Computed values

- TlBaF₅ (thallium barium fluoride) (space group P2₁2₁2₁), gap: HSE06, wavelength: 589, thickness: 500: r²SCAN+rVV10 with independent particles and HSE06's gap, where absorption reaches 1 per μm absorption onset (α = 1 μm⁻¹) 4.49 eV
- CaLa₂Te₄ (calcium lanthanum telluride) (space group I4̄2d), gap: HSE06, wavelength: 589, thickness: 500: r²SCAN with independent particles and HSE06's gap, where absorption reaches 1 per μm absorption onset (α = 1 μm⁻¹) 2.08 eV
- Ag2CdO4 (space group I41/a), gap: HSE06, wavelength: 589, thickness: 500: r²SCAN with independent particles and HSE06's gap, where absorption reaches 1 per μm absorption onset (α = 1 μm⁻¹) 2.18 eV
- SrBiCdFeO6 (space group P21), gap: HSE06, wavelength: 589, thickness: 500: r²SCAN+U with independent particles and HSE06's gap, where absorption reaches 1 per μm (remark: 0.57 eV above the gap) absorption onset (α = 1 μm⁻¹) 2.48 eV
- BaMoO₃F₂ (space group P1̄), gap: HSE06, wavelength: 204, thickness: 500: r²SCAN with independent particles and HSE06's gap, where absorption reaches 1 per μm (remark: by direct transitions alone, 0.10 eV above the indirect gap) absorption onset (α = 1 μm⁻¹) 5.57 eV
- cesium antimony bromide (space group P3̄m1), gap: G0W0, wavelength: 589, thickness: 500: r²SCAN+rVV10 with independent particles and G0W0's gap, where absorption reaches 1 per μm (remark: by direct transitions alone, 0.07 eV above the indirect gap) absorption onset (α = 1 μm⁻¹) 3.22 eV